First-principles data

Ni2Al3 (P-3m1, #164), oxygen trapped by the nickel vacancy
functional: r2SCAN meta-GGA
remark: not checked against measurements
log10 of the vacancy concentration per host atom required to trap 50% of the O at 100 °C: -15.2
log10 of the vacancy concentration per host atom required to trap 50% of the O at 400 °C: -8.5
log10 of the vacancy concentration per host atom required to trap 50% of the O at 800 °C: -5.4

platinum dialuminide (Fm-3m, #225), oxygen trapped by the aluminum vacancy
functional: r2SCAN meta-GGA
remark: not checked against measurements; a lower, broken-up form of the interstitial isn't counted
log10 of the vacancy concentration per host atom required to trap 50% of the O at 100 °C: -12.6
log10 of the vacancy concentration per host atom required to trap 50% of the O at 400 °C: -7.1
log10 of the vacancy concentration per host atom required to trap 50% of the O at 800 °C: -4.5

cobalt monosilicide (P2_13, #198), oxygen trapped by the silicon vacancy
functional: RPBE on rescaled r²SCAN geometries
remark: not checked against measurements
log10 of the vacancy concentration per host atom required to trap 50% of the O at 100 °C: -26.5
log10 of the vacancy concentration per host atom required to trap 50% of the O at 400 °C: -14.9
log10 of the vacancy concentration per host atom required to trap 50% of the O at 800 °C: -9.6

Pt (Fm-3m), O trapped at a vacancy
functional: r2SCAN meta-GGA
remark: not checked against measurements; run without spin, though r2SCAN would give the crystal moments
log10 of the vacancy concentration per host atom required to trap 50% of the O at 100 °C: -14.1
log10 of the vacancy concentration per host atom required to trap 50% of the O at 400 °C: -8.2
log10 of the vacancy concentration per host atom required to trap 50% of the O at 800 °C: -5.4

titanium disilicide (Fddd, #70), oxygen trapped by the titanium vacancy
functional: PBEsol on rescaled r²SCAN geometries
remark: not checked against measurements
log10 of the vacancy concentration per host atom required to trap 50% of the O at 100 °C: -20.9
log10 of the vacancy concentration per host atom required to trap 50% of the O at 400 °C: -11.8
log10 of the vacancy concentration per host atom required to trap 50% of the O at 800 °C: -7.6

TaN (P-6m2), O trapped at a vacancy of Ta
functional: r2SCAN meta-GGA
remark: not checked against measurements
log10 of the vacancy concentration per host atom required to trap 50% of the O at 100 °C: -15.8
log10 of the vacancy concentration per host atom required to trap 50% of the O at 400 °C: -9.1
log10 of the vacancy concentration per host atom required to trap 50% of the O at 800 °C: -6.1